First-principles data

compound & space group & system & method & remark & result \\
\hline
W2MoPt intermetallic & R-3m & - & GGA-PBEsol & - & volume 15.5 Å³/atom \\
Hg3Zn5S7Se & P3m1 & - & r2SCAN meta-GGA & - & computed band gap 0.74 eV \\
YZn2Al intermetallic & P6_3/mmc & - & HSE06 hybrid DFT & - & lowest optical phonon at the zone centre (negative if imaginary) 90.84 cm⁻¹ \\
Ta5Ti3 intermetallic & Im-3m & same cell size and shape as Ta5W3 & PET-OMat-S (machine-learned potential) & - & lowest optical phonon at the zone centre (negative if imaginary) -46.58 cm⁻¹ \\
AgScSeTe & R3m & - & GGA-PBEsol & - & shear modulus (Hill average) 11.91 GPa; Young's modulus (Hill average) 33.34 GPa; elastic constant C11 95.03 GPa; elastic constant C12 60.17 GPa; elastic constant C13 43.04 GPa \\
HfPd4Al3 & R-3m & -2% biaxial strain in the (0001) plane & r2SCAN meta-GGA & - & volume 15.1 Å³/atom \\
RuFe8 intermetallic & I4/mmm & - & r2SCAN meta-GGA & - & magnetic moment 2.38 μB/atom \\
SiN2 & Pa-3 & -1.2% uniaxial deformation along [001] & GFN1-xTB (tight binding) & - & energy relative to the unstrained cell 2.353 meV/atom; uniaxial stress, positive in tension -8.270 GPa \\
Pb2AlTaO6 (lead aluminum tantalum oxide) & P4/mmm & - & GGA-PBEsol & without LO-TO splitting & highest zone-center phonon 736 cm-1 \\
Ba2Bi2O7 (barium bismuth oxide) & C2/m & (010) biaxial strain, ε = -1.2% & PET-MAD-S 1.6 (machine-learned potential) & - & energy relative to the unstrained cell 0.882 meV/atom; mean in-plane stress, positive in tension -0.547 GPa \\
iridium pernitride & P2_1/c & under uniaxial strain of +1% in the [010] direction, other dimensions fixed & HSE06 hybrid DFT & - & mean distance to the nearest neighbour 1.624 Å; shortest distance from Ir to its first shell of neighbours 2.042 Å; longest distance from Ir to its first shell of neighbours 2.130 Å \\
Rb2CoF6 (rubidium cobalt fluoride) & Fm-3m & -3.6% uniaxial deformation along [001] & AM05 & - & magnetic moment 0.11 μB/atom \\